Computed values

With SevenNet-0 (machine-learned potential), we obtain for ZnBi₂TiO₆ in R3 a lowest Γ-point phonon frequency excluding acoustic modes (imaginary reported as negative) of 80.40 cm-1.
Calculations on BeZn4Te5 in R3m with DFT (PBEsol) yield a lowest Γ-point phonon frequency excluding acoustic modes (imaginary reported as negative) of 31.32 cm-1, a one-third of the trace of the high-frequency dielectric tensor of 8.698, a directionally averaged lattice thermal conductivity κL at 300 K of 16.27 W/m-K, an in-plane (⊥ c) lattice thermal conductivity at 300 K of 17.45 W/m-K, a κl,avg (300 K, no isotope scattering) of 16.94 W/m-K and a direction-averaged n(0) of 2.949.
Calculations on CuPd2In3 in P-3m1 with DFT (PBEsol) yield a lowest Γ-point phonon frequency excluding acoustic modes (imaginary reported as negative) of 56.34 cm-1.
With DFT (PBEsol), we obtain for Al4N3P in Cm a lowest Γ-point phonon frequency excluding acoustic modes (imaginary reported as negative) of 140.6 cm-1.
Calculations on ordered CdS₀.₂₅Se₀.₇₅ in R3m (under biaxial strain of +1% in the (0001) plane) with r2SCAN meta-GGA yield a lowest Γ-point phonon frequency excluding acoustic modes (imaginary reported as negative) of 28.45 cm-1.
Calculations on CaFe₂Al₃ in P4/mmm (keeping the CaRu₂Al₃ lattice) with r2SCAN meta-GGA (remark: doubtful) yield a lowest Γ-point phonon frequency excluding acoustic modes (imaginary reported as negative) of 82.28 cm-1.
Calculations on GaAl₂BSb₄ in Amm2 with r2SCAN meta-GGA yield a lowest Γ-point phonon frequency excluding acoustic modes (imaginary reported as negative) of 44.25 cm-1, a directionally averaged lattice thermal conductivity κL at 300 K of 25.69 W/m-K and a κl,avg (300 K, no isotope scattering) of 26.49 W/m-K.
With DFT (PBEsol), we obtain for CaLaNiCu in Amm2 (uniaxially strained by -4.5% along [001], zero transverse strain) a lowest Γ-point phonon frequency excluding acoustic modes (imaginary reported as negative) of 88.41 cm-1.
With rVV10, we obtain for HfSn₂S₅Se in P3m1 a lowest Γ-point phonon frequency excluding acoustic modes (imaginary reported as negative) of 20.38 cm-1.
With DFT (PBEsol), we obtain for CaCu4In in F-43m (+0.75% uniaxial strain along [001]) a lowest Γ-point phonon frequency excluding acoustic modes (imaginary reported as negative) of 105.0 cm-1.
With DFT (PBEsol), we obtain for SrMgCu₂As₂ in P3̄m1 a lowest Γ-point phonon frequency excluding acoustic modes (imaginary reported as negative) of 58.92 cm-1.
With r2SCAN+D3(BJ)-ATM, we obtain for BaAu₂O₄ in I4₁/a (uniaxial strain ε = +2.4% along [001]) a lowest Γ-point phonon frequency excluding acoustic modes (imaginary reported as negative) of 88.37 cm-1, a one-third of the trace of the high-frequency dielectric tensor of 5.984 and a direction-averaged n(0) of 2.446.
With DFT (PBEsol), we obtain for WMo₂Cr in F4̄3m (under biaxial strain of -1.5% in the (001) plane) a lowest Γ-point phonon frequency excluding acoustic modes (imaginary reported as negative) of 183.2 cm-1.
Calculations on Ba₄Hf₃O₁₀ in I4/mmm (+1.5% [100]/[001] shear strain) with r2SCAN meta-GGA yield a lowest Γ-point phonon frequency excluding acoustic modes (imaginary reported as negative) of 51.96 cm-1.
Calculations on Sr₂Bi₂O₇ in Imma (under biaxial strain of +0.5% in the (010) plane) with HSE06 hybrid DFT yield a lowest Γ-point phonon frequency excluding acoustic modes (imaginary reported as negative) of 51.63 cm-1.
Calculations on Ga₄CO₄ in I4̄ (uniaxial strain ε = +0.5% along [110]) with r2SCAN meta-GGA yield a lowest Γ-point phonon frequency excluding acoustic modes (imaginary reported as negative) of 158.0 cm-1, a one-third of the trace of the high-frequency dielectric tensor of 4.090 and a direction-averaged n(0) of 2.022.
Calculations on ordered GeS₀.₅Te₀.₅ in R3m (at 2 GPa) with DFT-LDA yield a lowest Γ-point phonon frequency excluding acoustic modes (imaginary reported as negative) of 50.10 cm-1.
Calculations on Ti6CoSe2 in P-62m with DFT (PBEsol) yield a lowest Γ-point phonon frequency excluding acoustic modes (imaginary reported as negative) of 148.6 cm-1, an ab-plane electron-phonon resistivity at 300 K of 156.8 μΩ-cm, a c-axis electron-phonon resistivity at 300 K of 21.96 μΩ-cm, an electron-phonon interaction constant lambda of 0.375 and an average distance an electron travels between collisions at 300 K of 3.506 nm.
With PET-OMat-S (machine-learned potential), we obtain for CsCd₄P₃ in P4/mmm a lowest Γ-point phonon frequency excluding acoustic modes (imaginary reported as negative) of 29.88 cm-1.
Calculations on MoReSi in P6̄2m with DFT (PBEsol) yield a lowest Γ-point phonon frequency excluding acoustic modes (imaginary reported as negative) of 93.13 cm-1.
With r2SCAN meta-GGA, we obtain for Ni₂AuCd in P4/mmm (uniaxial strain ε = -1% along [100]) a lowest Γ-point phonon frequency excluding acoustic modes (imaginary reported as negative) of 90.86 cm-1.
With PET-MAD-S 1.6 (machine-learned potential), we obtain for rock-salt InAs (uniaxial strain ε = -4.5% along [110]) a lowest Γ-point phonon frequency excluding acoustic modes (imaginary reported as negative) of 101.5 cm-1.
With HISS, we obtain for CdLaYAl in F4̄3m a lowest Γ-point phonon frequency excluding acoustic modes (imaginary reported as negative) of 106.9 cm-1.
Calculations on ordered Hg₀.₄Zn₀.₆S₀.₄Te₀.₆ in R3m (under biaxial strain of +1% in the (101̄0) plane) with DFT (PBEsol) yield a lowest Γ-point phonon frequency excluding acoustic modes (imaginary reported as negative) of 19.48 cm-1.